- tantalum(V) nitride (Ta3N5) (Cmcm), Fe_Ta, 4c site, 6-fold coordinated by nitrogen, average site–N distance 2.08 Å: r²SCAN with HSE06 band edges (remark: this method missed its lab check on levels) ZPL position for electron capture by a center of charge -1 1.33 eV, Franck–Condon relaxation energy on electron trapping by the -1 charge state 0.59 eV, avg. phonon energy (e⁻ capture at q = -1) 76 meV, Huang–Rhys factor (lower bound) for electron capture in the -1 charge state 7.7, classical activation energy for non-radiative electron capture by a centre of charge -1 0.24 eV, spectral width of the emission at room temperature (e⁻ capture, initial q = -1) 0.53 eV
- CH3CH2I adsorbed on Mo(110): detailed balance with unit sticking on rev-vdW-DF2 (remark: this method missed its lab check on binding energies) log10(kd/s⁻¹) for desorption at 200 °C 1.6, log10(kd/s⁻¹) for desorption at 300 °C 4.1, log10(kd/s⁻¹) for desorption at 400 °C 5.8
- the reaction CH2C* + O* → CHC* + OH* on Ir(211): optB88-vdW//rev-vdW-DF2 (remark: the same calculation in rev-vdW-DF2 missed its lab check; a lower path, on which other bonds change too, may exist) barrier height from the separately adsorbed reactants 1.70 eV
- the gas-phase dissociation Co(CO)4⁺ → Co(CO)3 + CO⁺: ωB97M-V//ωB97X-D3(BJ) (remark: not checked against measurements; far from the other functionals; a ground state's spin is unsure) ΔE of dissociation at 0 K 8.27 eV
- bare C54-TiSi2(001), reaction Mo(MeCp)(CO)2(NO) → Mo(MeCp)(CO)2* + NO* (Mo(MeCp)(CO)2(NO) = dicarbonyl(methylcyclopentadienyl)(nitrosyl)molybdenum), 1.57 nm² cell: RPBE//r²SCAN+rVV10 (remark: r2SCAN+rVV10 missed its lab check on barriers; from a constrained structure, not a true saddle; the adsorbed molecule has a nearly broken bond; the slab has a lower form) surface reaction barrier starting from the adsorbed state 0.01 eV
- Ruddlesden-Popper Sr3Ti2O7, (001) film clamped to the lattice of SrMoO3, space group Cmc21, the ideal Ruddlesden-Popper cell's axes a ≤ b, single domain at 0 K and fixed strain: DFT (LDA) (remark: the same calculation in r2SCAN+rVV10 missed its lab check; functionals give different space groups; the cell is polar, so this may be a frozen ferroelectric's response) average static dielectric constant 141, out-of-plane ε(0) 23.3, static dielectric constant along a 200, b-axis static dielectric constant 200, static εr along c 23.3
- initially bare anatase TiO2(101) surface at an adsorbed HCl coverage of 3.4 nm⁻², 1.16 nm² surface cell: r²SCAN+rVV10 ΔV_vac relative to the unmodified surface, referenced to the bulk-like potential in the slab interior 0.68 eV
- bare W(110) surface, reaction Mo(CO)6 → Mo(CO)5* + CO* at a full inhibitor layer of iodoethane (bound by EtI → C2H4* + I* + ½ H2; 2.7 per nm²), 1.48 nm² supercell: r²SCAN+rVV10 (remark: not checked against measurements; the inhibitors move aside, over an unknown barrier) ΔEr for forming the adsorbed products from the non-interacting reactants -1.21 eV